First-principles data

Calculations on SnPt₆Nb (P4/mmm, No. 123) with DFT-HSE06 yield a density of states within about 0.4 eV of the Fermi level of 0.436 states/eV per atom.